rock-salt CaO (space group Fm-3m), Si substituting for O, 1 in 16 by PBEsol → substitution energy E_sub 10.62 eV
orthorhombic WHfSi (space group Pnma, no. 62), Cr-on-W substitution (Cr_W), 1-in-8 replacement by LDA (remark: doubtful: it includes the strain energy of another functional's geometry) → substitution energy E_sub 0.22 eV
CaF2-type CoSi2, Na-on-Si substitution (Na_Si), 1-in-16 replacement by r2SCAN+SOC → substitution energy E_sub 3.37 eV
orthorhombic ordered Cd0.25Zn0.75Se (space group Amm2, no. 38), Br-on-Se substitution (Br_Se) (next to 2 Cd and 2 Zn), 1-in-16 replacement by r2SCAN → substitution energy E_sub 1.28 eV
orthorhombic ordered ZnS0.625Se0.375 (space group Pmm2, no. 25), Li-on-Zn substitution (Li_Zn) (site 4 of 5), 1-in-16 replacement by PET-OMat-S+D3(BJ) (machine-learned potential) → substitution energy E_sub -0.27 eV
MgGeP2 (space group I-42d), Pt substituting for Mg, 1 in 8 by HSE06 (remark: doubtful: it includes the strain energy of another functional's geometry) → substitution energy E_sub 1.06 eV
MgGeAs2 (space group I-42d), Ga substituting for Mg, 1 in 8 by r2SCAN → substitution energy E_sub 1.31 eV
tetragonal Ga2AuZr (space group P4/mmm, no. 123), Al-on-Ga substitution (Al_Ga), 1-in-16 replacement by r2SCAN → substitution energy E_sub -0.12 eV
M'-TaLuO4, Au-on-Ta substitution (Au_Ta), 1-in-4 replacement by WC (remark: doubtful: it includes the strain energy of another functional's geometry) → substitution energy E_sub 12.37 eV
AlB2-type YB2, Na-on-Y substitution (Na_Y), 1-in-8 replacement by MACE-MPA-0 (machine-learned potential) → substitution energy E_sub 2.93 eV
rhombohedral Ni3IrSi4 (space group R3, no. 146), Mn-on-Ni substitution (Mn_Ni), 1-in-12 replacement by PBEsol → substitution energy E_sub -0.64 eV
ScTiCu4GaAl (space group P4/mmm), Pb substituting for Al, 1 in 4 by HSE06 → substitution energy E_sub 1.53 eV
monoclinic InNaK2Br4 (space group P2/m, no. 10), Ni-on-In substitution (Ni_In), 1-in-4 replacement by HSE06 → substitution energy E_sub 0.87 eV
AlB2-type TiB2 (space group P6/mmm), Re substituting for Ti, 1 in 8 by r2SCAN+SOC → substitution energy E_sub 3.38 eV
triclinic K2N2F (space group P-1, no. 2), Si-on-N substitution (Si_N), 1-in-14 replacement by HSE06 (remark: doubtful: the cell isn't fully relaxed) → substitution energy E_sub 0.64 eV
Ca5PdGa2 (space group Fmmm), In substituting for Ga, 1 in 8 by PET-OMAD-S (machine-learned potential) → substitution energy E_sub 0.24 eV
tetragonal Rh5Ge7 (space group I4mm, no. 107), Si-on-Ge substitution (Si_Ge) (site 1 of 3), 1-in-21 replacement by HSE06 → substitution energy E_sub -0.20 eV
tetragonal Rh2CaP2 (space group I4/mmm, no. 139), Pt-on-Rh substitution (Pt_Rh), 1-in-10 replacement by r2SCAN → substitution energy E_sub 0.62 eV
tetragonal ordered Sc0.625Al0.375N (space group P-4, no. 81), C-on-N substitution (C_N) (next to 2 Al and 2 Sc), 1-in-16 replacement by MACE-MPA-0+D3(BJ) (machine-learned potential) → substitution energy E_sub 3.84 eV
rhombohedral Al2ScCNO (space group R-3m, no. 166), Lu-on-Sc substitution (Lu_Sc) (next to 6 C), 1-in-6 replacement by HSE06 (remark: doubtful: it includes the strain energy of another functional's geometry) → substitution energy E_sub 0.65 eV
Pt3NiSe8 (space group R-3m), Au substituting for Pt, 1 in 12 by r2SCAN (remark: doubtful: it includes the strain energy of another functional's geometry) → substitution energy E_sub 1.84 eV
orthorhombic WBa2O5 (space group Pnma, no. 62), Mo-on-W substitution (Mo_W), 1-in-4 replacement by TM (remark: doubtful: it includes the strain energy of another functional's geometry) → substitution energy E_sub 0.75 eV
rhombohedral Ga7P4As2Sb (space group R3m, no. 160), Si-on-Ga substitution (Si_Ga) (site 3 of 7), 1-in-21 replacement by HSE06 (remark: doubtful) → substitution energy E_sub 1.90 eV
trigonal Mo2W3NbC3 (space group P3m1, no. 156), vanadium-on-Nb substitution, 1-in-4 replacement by r2SCAN → substitution energy E_sub 0.07 eV
cubic PtN2 (space group Pa-3, no. 205), Ga-on-N substitution (Ga_N), 1-in-16 replacement by PET-OMat-S (machine-learned potential) → substitution energy E_sub 3.23 eV
orthorhombic YLaO3 (space group Pnma, no. 62), H-on-O substitution (H_O) (4-fold site), 1-in-24 replacement by AM05 (remark: doubtful: it includes the strain energy of another functional's geometry) → substitution energy E_sub 6.02 eV
rhombohedral Zr4Hf3N7 (space group R3, no. 146), P-on-N substitution (P_N) (site 2 of 3), 1-in-14 replacement by SCAN (remark: doubtful: it includes the strain energy of another functional's geometry) → substitution energy E_sub 3.43 eV
CrB-type NbB (space group Cmcm, no. 63), P-on-B substitution (P_B), 1-in-14 replacement by r2SCAN → substitution energy E_sub 0.73 eV
B20 RuGe (space group P213), Sn substituting for Ru, 1 in 16 by r2SCAN → substitution energy E_sub 2.62 eV
orthorhombic Al3Zn4La2Si (space group C222, no. 21), Mg-on-Zn substitution (Mg_Zn) (site 2 of 3), 1-in-12 replacement by MACE-MPA-0 (machine-learned potential) → substitution energy E_sub 0.54 eV
α-AgGaO2 (space group R-3m), Sb substituting for Ag, 1 in 7 by r2SCAN → substitution energy E_sub 0.51 eV
monoclinic SnSr2BaN (space group P2/m, no. 10), Eu-on-Ba substitution (Eu_Ba), 1-in-6 replacement by PBEsol → substitution energy E_sub -0.99 eV